Simulation summary

[PBEsol] Cr2Mo2CN3 (P3m1, no. 156): unit cell dimension a = 2.792 angstrom, unit-cell parameter c = 10.65 angstrom
[PBEsol] Cd4BeSe2Te3 (Cm, no. 8), (010) surface, film 8.7 angstroms in thickness: surface energy per unit area = 0.3 J m⁻²
[PBE+D3] Sn3CdO4, atomically thin sheet (remark: doubtful: a label or description may not fit the structure that was computed): D(E) averaged from about 0.4 eV below to about 0.4 eV above E_F = 0.001 states/eV per atom
[SCAN] Mg3SSeTe (P3m1, no. 156), aluminum-on-magnesium substitution (AlMg) (next to 1 S and 3 Se), on 1 of 12 sublattice sites (remark: doubtful): total spin magnetic moment of the cell = 0.444 Bohr magnetons, largest local magnetic moment (spin contribution) = 0.059 Bohr magnetons
[PBE0@PBE] LaCsNF (R3m, no. 160), (11-20) surface, film 3.9 angstroms in thickness: ionization potential = 3.3 eV
[HSE06] zinc-blende AlP (F-43m): theoretical electronic band gap = 2.4 eV [measured: band gap 2.5 eV (sphalerite, 298 K)]
[rev-vdW-DF2] Ti3LiSe6 (P-3m1, no. 164), neutral vacancy on the titanium sublattice (VTi) (site 1 of 2), vs. pure elements, 30 atoms/cell (remark: doubtful: it includes the strain energy of another functional's geometry): formation enthalpy = 4.3 eV
[PET-OMat-S+D3(BJ) (machine-learned potential)] ZrSnN2Cl2 (C2/m): min. optical phonon freq. at Γ (imag. as negative) = 52.34 1/cm
[LDA] ilmenite-type TiZnO3 (R-3, no. 148), (0001) surface, film 13.8 angstroms in thickness: ionization potential = 6.6 eV
[PBE] RbBa2PCl2 (P-6m2), (11-20) surface, 6.7 Å film: electron affinity = 2.0 eV
[HSE06@PBE] ZnSiN2 (P3m1), (11-20) surface, 6.1 Å film: theoretical electronic band gap = 2.7 eV
[PBEsol] trigonal Te, (0001) surface, film 7.9 angstroms in thickness (remark: doubtful): avg. NN distance r_NN = 2.896 angstrom, minimum atomic pair distance r_min = 2.896 angstrom
[LDA] chalcopyrite CdGeAs2 (I-42d, no. 122), (110) surface, film 4.2 angstroms in thickness: theoretical electronic band gap = 0.9 eV [measured: bulk CdGeAs2 (I-42d): band gap 0.53 eV]
[PBE] Al2CuMg (Cmcm, no. 63), nickel-on-copper substitution (NiCu), dopant: Ni, 12.5%: D(E) averaged from about 0.4 eV below to about 0.4 eV above E_F = 0.289 states/eV per atom
[PBEsol] GaAlLa2O6 (R-3, no. 148): maximum zone-centre vibrational frequency of the computational cell = 729.1 1/cm
[PBE] fcc Ni, (111) surface, film 5.9 angstroms in thickness: net magnetic moment μ = 0.7 Bohr magnetons per atom
[PBEsol] ScInN2 (Cm, no. 8), carbon-on-nitrogen substitution (CN) (site 2 of 6), on 1 of 18 sublattice sites: substitutional energy = 3.6 eV
[PBE] NbScO4 (C2/c, no. 15) (remark: doubtful): hole effective mass m_h* harmonically averaged over directions = 2.449 m₀
[PBE] HfZrGe2O8 (Pm): E_f = -2.4 eV per atom
[PBEsol] double perovskite NbScBa2O6 (Fm-3m, no. 225), chlorine-on-oxygen substitution (ClO), dopant: Cl, 16.7%: theoretical largest E_g near the Fermi energy = 2.382 eV, theoretical E_gap (HOMO-LUMO) = 0.000 eV
[PBE] Ga5AlPAs5 (P3m1), Te substituting for As (site 4 of 5), 20% Te: theoretical E_gap (HOMO-LUMO) = 0.000 eV
[PET-OMat-S (machine-learned potential)] PtPdGe2 (Pmc21), (010) surface, 6.3 Å film: surface energy per unit area = 1.3 J m⁻²
[PBE] TaHfN2 (P-6m2, no. 187), (11-20) surface, film 6.1 angstroms in thickness: surface energy per unit area = 2.3 J m⁻²
[rigid-ion Morse (force field)] TiZrLi4Si2O10 (P4mm, no. 99) (remark: doubtful: it relaxed to a cell whose proportions differ from the given one's by over 8%): modulus of rigidity (Hill average) = 93.31 GPa, Young's modulus (Voigt–Reuss–Hill average) = 236.6 GPa, maximum zone-centre vibrational frequency of the computational cell = 1013 1/cm, excess enthalpy over a mechanical mixture of P4/nmm Li2TiSiO5 and P4/nmm Li2ZrSiO5 = 10.59 meV atom⁻¹, ν (Hill average) = 0.268, longitudinal wave velocity of the polycrystalline aggregate = 9.281 km s⁻¹
[PBEsol] Ti2CN (R-3m), (10-10) surface, 5.2 Å film: WF = 4.0 eV
[LDA] PtRu3 (Imm2, no. 44), (100) surface, film 8.1 angstroms in thickness: D(E) averaged from about 0.2 eV below to about 0.2 eV above E_F = 1.463 states/eV per atom
[PBE] NbN, (10-10) film, about 8 Å thick: WF = 3.6 eV
[r2SCAN] Sn4As3 (R-3m, no. 166) (remark: doubtful: the average over energy may be far from the value at the Fermi level itself, and can even change the other way): D(E) averaged from about 0.4 eV below to about 0.4 eV above E_F = 0.312 states/eV per atom
[HSE06] GaAlCu2O4 (P-3m1, no. 164), (11-20) surface, film 7.4 angstroms in thickness: theoretical smallest direct gap = 2.308 eV
[PBE] HfO2 (P42/nmc), neutral Hf interstitial, 48-atom cell, O-rich (remark: doubtful: it includes the strain energy of another functional's geometry): formation enthalpy = 15.7 eV
[PBEsol] MoWGe2Si2 (C2/m, no. 12): D(E) averaged from about 0.2 eV below to about 0.2 eV above E_F = 0.138 states/eV per atom
[SevenNet-l3i5 (machine-learned potential)] IrTiO4 (Pmmm, no. 47), phosphorus-on-oxygen substitution (PO) (next to 1 Ir and 2 Ti), on 1 of 16 sublattice sites: substitutional energy = 5.1 eV